| Formula | Case | Theory | Remark | Result |
|---|---|---|---|---|
| fluorinated wurtzite ZnO(10-10), with 11.9 F per nm² | surface O atom (bonded to H and 2 Zn; 1.8 Å below the adsorbate-free surface's top heavy atom) beside reacted HCl (split into Cl (on Zn) and H (on O)), coverage 0.75 per nm² | r2SCAN+rVV10 | the surface is metastable, as it has a lower form; other products may be lower | internuclear distance of the oxygen-hydrogen bond 0.97 Å; shortest O-Zn bond distance 1.90 Å; O-Zn bond length (max) 1.97 Å |
| CHCHCHCHCCH adsorbed on W(110) | - | rev-vdW-DF2 | this method missed its lab check | formation energy (reference species: CH4(g), H2(g)) 3.16 eV |
| m-hafnium(IV) oxide | pair made of Hf-site La and Hf-site W, charge +2, spin 1/2, about C1 symmetry, nucleus: W with 7 O at 1.83 to 2.23 Å, part of the defect, 4.6 Å from the atom with the most spin | PBEsol on HSE06 geometries | - | net unpaired spin inside the atomic Voronoi polyhedron 0.000 electrons |
| a-In2O3 | In atom (bonded to 5 O; 2.66 Å from the defect) at interstitial H (charge -1; as a hydroxyl; nearest metals In at 2.3 Å, In at 2.6 Å, In at 2.7 Å, In at 2.9 Å and In at 3.0 Å) | LAK on r2SCAN geometries | such values missed their lab check, which had only other elements; a learned potential made the glass; metals trap two of the electrons, and in HSE06 such forms are almost never as stable as charge +1; includes a lasting rearrangement of the glass | QCC C_Q for In-115 -259 MHz |
| reaction Ru(CO)* → Ru* + CO* on Al-terminated RuAl(100) precovered with 16.7 O per nm² | periodic surface cell of 1.07 square nanometres | rev-vdW-DF2 | this method missed its lab check on clean surfaces' barriers; the surface itself rearranges; the layer rearranges into a lower form than its reference; the layer has a lower arrangement that the search missed; counts from the reactant's rearranged layer; the top may be too high, as its layer is in a higher form than the reactant's; only an estimate, as no saddle converged | barrier height from the adsorbed reactant to the transition state 1.55 eV |
| the reaction Rh(C2H4)2(Cp)* → Rh(C2H4)2* + (Cp)* on Rh(211) precovered with 7.9 NH per nm² | 1.78 nm² cell | harmonic transition-state theory on RPBE//rev-vdW-DF2 | any barrier to entering the layer is left out; may be too fast, as any rise to the separated fragments isn't counted | log10 of the reactive sticking probability at 300 °C, assuming no blocking by the layer -35.3 |
| otherwise passivated Si(001)-(2×1):Cl surface | reaction C2H2(g) → C2H2* (addition to dangling bonds; one C atom bonds to each site) at the two atoms of one dimer (bare Si and bare Si), computational cell spanning 2.36 nm^2 | RPBE//r2SCAN+rVV10 | not checked against measurements | initial-state adsorption energy ΔE_ads (negative if energetically favourable) -0.17 eV; E(product) − E(separated reactants) -2.56 eV |
| gas-phase reaction TaI5 + CH3CH2OH → Ta(CH3CH2O)I4 + HI | - | transition-state theory with Eckart tunneling on PBE0-D3(BJ)//ωB97X-D3(BJ) | the same calculation in ωB97M-V missed its lab check on rates | log10 of the high-pressure-limit rate constant (cm³ molecule⁻¹ s⁻¹) at 100 °C -13.7; log10 of the high-pressure-limit rate constant (cm³ molecule⁻¹ s⁻¹) at 200 °C -14.0; log10 of the high-pressure-limit rate constant (cm³ molecule⁻¹ s⁻¹) at 300 °C -14.1; log10 of the high-pressure-limit rate constant (cm³ molecule⁻¹ s⁻¹) at 400 °C -14.2 |
| amorphous gallium zinc oxide with an atomic Ga:Zn ratio of 1:2 | O atom (bonded to 1 Ga and 2 Zn at 1.82 to 2.00 Å), defect-free, melt-quenched sample 3 | r2SCAN meta-GGA | such values missed their lab check; a learned potential made the glass | ¹⁷O quadrupole coupling C_Q (eQV_zz/h) -4.70 MHz; quadrupole asymmetry parameter η 0.88 |
| fluorine incorporated in place of oxygen in an amorphous oxide of In, Ga and Zn in the atomic ratio 1:1:4 | parent site O, CN = 3: Ga 1.82 Å, Zn 1.90 Å, Zn 1.94 Å, Fermi level: CBM, references: ½F2, ½O2 | r2SCAN meta-GGA | a learned potential made the glass; not checked against measurements; one site in one model | defect formation energy, q = +1 -0.85 eV |
| oxygen transfer from adsorbed HCHO to the N-terminated ε-TaN(10-11) surface to form adsorbed CH2 | - | rev-vdW-DF2 | this method missed its lab check | barrier height from the adsorbed reactant to the transition state 0.81 eV; energy of the activated complex relative to the reactant in the gas phase -2.39 eV |
| a shorted capacitor of polar (Pca21) Hf0.5Zr0.5O2 (001) between O-ended IrO2(100) electrodes | 8 cation planes thick, ordered alloy, rutile IrO2 strained to fit the film, abrupt single-domain model, polarization counted from cubic fluorite, with 1/2 O added and 1/2 H added for each outermost cation at its top interface, polarized toward the top interface | spin-polarized r2SCAN+rVV10 on geometries relaxed without spin | the same calculation in HSE06 missed its lab check; sensitive to spin | conduction-band offset from the electrode Fermi level (P away from the interface) 3.57 eV; electron injection barrier at the electrode to which the polarization points 3.76 eV; hole barrier Φ_h at the interface with negative bound polarization charge 1.06 eV; hole barrier Φ_h at the interface with positive bound polarization charge 0.87 eV |